formula  case  method  remark  result
HF-dosed-and-adsorbed Si(100)(2×1)-H (one H atop each dimer atom, 5.1 HF taken up per nm²)  removal of one surface atom as SiF4(g), 1.18 nm² supercell  RPBE//r2SCAN+rVV10  not checked against measurements; a rebuilt layer, which a real surface needn't reach; an upper bound  removal energy (at the easiest site found, with any ligands taken from the surface) 1.99 eV
sinoite (disilicon dinitride oxide)  Co dopant on a Si site (Co_Si), charge +1, spin 3, about C1 symmetry, nucleus: N with 2 Si at 1.75 to 1.76 Å and 1 Co at 1.90 Å, 1.9 Å from the atom with the most spin  HSE06  -  principal ¹⁴N hyperfine value (smallest in size) 3.17 MHz; principal ¹⁴N hyperfine value (middle in size) 6.93 MHz; principal ¹⁴N hyperfine value (largest in size) 19.4 MHz; core-polarization part of the isotropic ¹⁴N hyperfine coupling -6.42 MHz
amorphous Ga2O3  H atom (neighbours Ga at 1.62 Å (which has 3 O), Ga at 1.92 Å (4 O); nearest O at 2.61 and 2.64 Å) at an O vacancy holding two H (charge +2; as one H on metal and a hydroxyl; the missing O was bonded to 3 Ga; nearest metals Ga at 1.7 Å, Ga at 2.1 Å, Ga at 2.9 Å, Ga at 3.3 Å and Ga at 3.4 Å)  LAK on r2SCAN geometries  such values missed their lab check, which had only other elements; a learned potential made the glass  quadrupole coupling C_Q of ²H 0.070 MHz; field-gradient asymmetry η 0.34
amorphous SiO2 with 4.1 F per nm²  O atom (bonded to H and P; donating an H bond to O) of intact adsorbed BuPO3H2, coverage 0.69 per nm²  r2SCAN on r2SCAN+rVV10 geometries  one small patch, and a learned potential made the glass; the surface is metastable, as it has a lower form  Bader charge of O (ground state) -1.45 e; Bader charge of O (with the core hole, counting its charge) -0.85 e; adsorbate's gain of Bader electrons with the core hole (which overstates the charge transfer) 0.12